DFT results

Task: estimate the HSE06 result for monoclinic Ge₂Te₅ (C2/m, #12).
Answer: computed lowest direct band-gap energy E_dir 0.725 eV

Task: estimate the r²SCAN result for hexagonal NaInAsH (P6₃mc, #186).
Answer: volume 21 Å^3/atom

Task: estimate the PBEsol result for tetragonal Sr₂RhFeGe₂ (P4̄m2, #115) (lattice fixed to that of Sr₂RhFeSi₂).
Answer: magnetization M 0.2 Bohr magnetons per atom

Q: What does HSE12 give for orthorhombic selenium (Se) (C222₁, #20)?
A: The computed band gap Eg is 1.9 eV.
In the lab, Se (grey selenium) shows a band gap of 1.8 eV (300 K).

Task: estimate the rVV10 result for monoclinic C₄H₁₀N₄Se₂ (P2₁/c, #14).
Answer: lowest zone-center optical phonon frequency (negative if imaginary) -26.03 cm-1

Task: estimate the TASK result for Rb2LiAuH6 (I4/mmm) (+1% uniaxial strain along [100], other dimensions held) (remark: doubtful).
Answer: CBM effective mass 1.33 m0

Q: What does WC give for tetragonal BaLaFeNbO₆ (I4̄, #82)?
A: The formation energy from the elements is -2.7 eV per atom.

Task: estimate the r²SCAN result for tetragonal SrNbPS₂ (P4/mmm, #123).
Answer: volume 23 Å^3/atom

Q: What does PBEsol give for cubic ReNiSn (P4̄3m, #215)?
A: The formation energy from the elements is 0.5 eV per atom.

Q: What does r²SCAN give for tetragonal AuCu₂GaS₄ (I4̄2m, #121)?
A: The reflectance R at λ = 589 nm is 2.292 %, the RI at 589 nm is 1.131, the imaginary refractive index (589 nm) is 0.298, the RI at 193 nm is 2.116 and the imaginary refractive index (193 nm) is 1.451.

Q: What does GW (G₀W₀@r²SCAN) give for As4Se5 (P21/m)?
A: The computed lowest direct band-gap energy E_dir is 2.509 eV.

Task: estimate the r²SCAN result for monoclinic CrRu₂ (C2/m, #12) ((001) plane strained biaxially by +1.2%).
Answer: volume 13 Å^3/atom

Q: What does r²SCAN+rVV10+SOC give for trigonal ordered Cd₀.₃₇₅Zn₀.₆₂₅S₀.₇₅Te₀.₂₅ (P3m1, #156)?
A: The CBM effective mass is 0.16 m0.

Task: estimate the TASK result for rhombohedral LaGaB₂O₆ (R3̄, #148) (lattice fixed to that of YGaB₂O₆).
Answer: computed band gap Eg 6.4 eV

Q: What does MACE-MPA-0 (machine-learned potential) give for rhombohedral BaCuZn₂ (R3m, #160)?
A: The formation energy from the elements is -0.2 eV per atom.

Task: estimate the LDA result for orthorhombic Co₃Ga (Cmcm, #63) (lattice fixed to that of Co₃Si).
Answer: density of electronic states g(E) within roughly 0.2 eV on either side of the Fermi level 0.967 states/eV per atom, spin polarization near the Fermi level -58.99 % and maximum local spin moment 1.556 μ_B